First-principles data

Calculations on tetragonal BaMg2Tl2 in I4/mmm with r²SCAN yield an ε″ (interband, 3 eV) of 9.1 and an ε″ (interband, 5 eV) of 4.3.
Calculations on tetragonal SrV2As2 in I4/mmm with r²SCAN yield an ε″ (interband, 3 eV) of 9.9 and an ε″ (interband, 5 eV) of 9.2.
With r²SCAN, we obtain for Sc6Si2SbSe3 in C2/m an ε″ (interband, 3 eV) of 10 and an ε″ (interband, 5 eV) of 8.2.
Calculations on orthorhombic NpRhIr2B2 in Cmmm with r²SCAN yield an ε″ (interband, 3 eV) of 16 and an ε″ (interband, 5 eV) of 8.9.
With r²SCAN, we obtain for Mg6PtZn in I4/mmm an ε″ (interband, 3 eV) of 5.5 and an ε″ (interband, 5 eV) of 2.4.
Calculations on Zr3Ag2 in I4/mmm with r²SCAN yield an ε″ (interband, 0.5 eV) of 72, an ε″ (interband, 0.75 eV) of 45, an ε″ (interband, 1 eV) of 25, an ε″ (interband, 1.25 eV) of 22, an ε″ (interband, 1.5 eV) of 25 and an ε″ (interband, 2 eV) of 22.
Calculations on Ba2Au3Si in Pmm2 with r²SCAN yield an ε″ (interband, 3 eV) of 6.5 and an ε″ (interband, 5 eV) of 6.7.
Calculations on Sc3TiTa3N8 in R-3m with r²SCAN yield an ε″ (interband, 3 eV) of 8.3 and an ε″ (interband, 5 eV) of 5.4.
With r²SCAN, we obtain for tetragonal Ca2Ni3PdP4 in P-4m2 an ε″ (interband, 3 eV) of 7.0 and an ε″ (interband, 5 eV) of 7.6.
With r²SCAN, we obtain for tetragonal TiNb4Rh5 in P4/mmm an ε″ (interband, 3 eV) of 21 and an ε″ (interband, 5 eV) of 15.
Calculations on La4Pd3Sn in Pmm2 with r²SCAN yield an ε″ (interband, 0.5 eV) of 44, an ε″ (interband, 0.75 eV) of 37, an ε″ (interband, 1 eV) of 29, an ε″ (interband, 1.25 eV) of 25, an ε″ (interband, 1.5 eV) of 25 and an ε″ (interband, 2 eV) of 15.
With r²SCAN, we obtain for orthorhombic CaCu2Zn5 in Immm an ε″ (interband, 3 eV) of 4.8 and an ε″ (interband, 5 eV) of 4.1.
Calculations on orthorhombic Y4InSnN in Cmcm with r²SCAN yield an ε″ (interband, 0.5 eV) of 17, an ε″ (interband, 0.75 eV) of 27, an ε″ (interband, 1 eV) of 25, an ε″ (interband, 1.25 eV) of 23, an ε″ (interband, 1.5 eV) of 24 and an ε″ (interband, 2 eV) of 13.
With r²SCAN, we obtain for hexagonal Hf4SnAsN2 in P-6m2 an ε″ (interband, 3 eV) of 15 and an ε″ (interband, 5 eV) of 8.9.
Calculations on monoclinic Mg4Ag3Ga4 in C2/m with r²SCAN yield an ε″ (interband, 3 eV) of 10 and an ε″ (interband, 5 eV) of 2.6.
With r²SCAN, we obtain for tetragonal Y2Ni3AgSi4 in P-4m2 an ε″ (interband, 3 eV) of 12 and an ε″ (interband, 5 eV) of 8.8.